Task: estimate the DD-PBE0 on HSE06 geometries result for a defect pair of Si incorporated on the Al sublattice and N incorporated on the O sublattice in sapphire (Al2O3) (charge +1, spin 1/2, about C1 symmetry).
Answer: sum of Al atomic spin populations 0.02 electrons, sum of N atomic spin populations 0.83 electrons, sum of O atomic spin populations 0.15 electrons and sum of Si atomic spin populations 0.00 electrons

Q: What does DD-PBE0 on HSE06 geometries give for a defect pair of Si incorporated on the Al sublattice and C incorporated on the N sublattice in wurtzite AlN (space group #186) (charge +1, spin 1/2, about Cs symmetry)?
A: The sum of Al atomic spin populations is 0.12 electrons, the sum of C atomic spin populations is 0.61 electrons, the sum of N atomic spin populations is 0.27 electrons and the sum of Si atomic spin populations is 0.01 electrons.